Simulation summary

Q: What does r²SCAN-D4//ωB97X-D3(BJ) give for the pre-reaction complex of the gas-phase protolysis RuCl4 + H2O2 → Ru(OOH)Cl3 + HCl (multiplicity: singlet) (remark: not checked against measurements; a ground state's spin is unsure)?
A: The ΔH(298 K) relative to separated reactants is -55.5 kJ mol⁻¹.

Task: estimate the PW6B95-D3(BJ)//ωB97X-D3(BJ) result for the reactant complex of the gas-phase protolysis MoOCl3 + CH3CH(CH3)OH → MoO(CH3CH(CH3)O)Cl2 + HCl (S = 1/2) (remark: not checked against measurements).
Answer: ΔH(298 K) relative to separated reactants -104.0 kJ mol⁻¹

Q: What does r²SCAN-D4//ωB97X-D3(BJ) (ωB97X-V for some structures) give for the reactant complex of the gas-phase oxidative addition Ru(CO)3 + SiHCl3 → RuH(SiCl3)(CO)3 (singlet) (remark: not checked against measurements)?
A: The ΔH(298 K) relative to separated reactants is -75.4 kJ mol⁻¹.

Q: What does PBE0-D3(BJ)//ωB97X-D3(BJ) give for the product complex of the gas-phase ligand exchange Rh(acac)(cod) + AlCl3 → Rh(cod)Cl + Al(acac)Cl2 (singlet; acac: acetylacetonate, cod: 1,5-cyclooctadiene) (remark: not checked against measurements)?
A: The ΔH(298 K) relative to separated reactants is -198.5 kJ mol⁻¹.

Q: What does PBE0-D3(BJ)//ωB97X-D3(BJ) give for the reactant complex for gas-phase abstraction from WOCl4 by GeH3 to give WOCl3 and GeH3Cl (S = 1/2) (remark: not checked against measurements; strong spin-orbit coupling is left out)?
A: The ΔH(298 K) relative to separated reactants is -30.0 kJ mol⁻¹.

Q: What does r²SCAN-D4//ωB97X-D3(BJ) give for the reactant complex of the gas-phase insertion WBr5 + SiHCl → W(SiHBrCl)Br4 (doublet) (remark: not checked against measurements; strong spin-orbit coupling is left out)?
A: The ΔH(298 K) relative to separated reactants is -123.8 kJ mol⁻¹.

Q: What does PW6B95-D3(BJ)//ωB97X-D3(BJ) give for the product complex of the gas-phase ligand exchange Ir(CH2CHCH2)(CO)3 + SiH3N(CH3)2 → Ir(N(CH3)2)(CO)3 + SiH3CH2CHCH2 (multiplicity: singlet) (remark: not checked against measurements)?
A: The ΔH(298 K) relative to separated reactants is 60.0 kJ mol⁻¹.

Q: What does r²SCAN-D4//ωB97X-D3(BJ) give for the reactant complex of the gas-phase abstraction Cu(iPr-amd) + O → Cu(CH3CH(CH3)NC(CH3)NC(CH3)CH3) + OH (triplet; iPr-amd: N,N'-diisopropylacetamidinate) (remark: not checked against measurements)?
A: The ΔH(298 K) relative to separated reactants is -326.4 kJ mol⁻¹.

Q: What does PBE0-D3(BJ)//ωB97X-D3(BJ) (ωB97X-V for some structures) give for the initial complex of WO(CH3)Cl3 with Al(CH3)3 on the gas-phase ligand-exchange pathway to WO(CH3)2Cl2 + Al(CH3)2Cl (multiplicity: singlet) (remark: not checked against measurements)?
A: The ΔH(298 K) relative to separated reactants is -42.8 kJ mol⁻¹.

Q: What does ωB97M-V//ωB97X-D3(BJ) give for the reactant complex of the gas-phase ligand exchange Cu(iPr-amd) + SiH(CH3)3 → CuH + Si(CH3)3(N(C(CH3)(NCH(CH3)2))(CH(CH3)2)) (singlet; iPr-amd: N,N'-diisopropylacetamidinate) (remark: not checked against measurements)?
A: The ΔH(298 K) relative to separated reactants is -97.9 kJ mol⁻¹.

Task: estimate the PBE0-D3(BJ)//ωB97X-D3(BJ) result for the pre-reaction complex of the gas-phase protolysis TiHF3 + H2 → TiH2F2 + HF (multiplicity: singlet) (remark: not checked against measurements).
Answer: ΔH(298 K) relative to separated reactants 1.2 kJ mol⁻¹

Q: What does r²SCAN-D4//ωB97X-D3(BJ) give for an intermediate in the gas-phase formation of TiClF3 and TiCl3F from TiF4 and TiCl4 via ligand exchange (in the singlet state, with the new bonds and those yet to be cleaved) (remark: not checked against measurements)?
A: The ΔH(298 K) relative to separated reactants is -10.6 kJ mol⁻¹.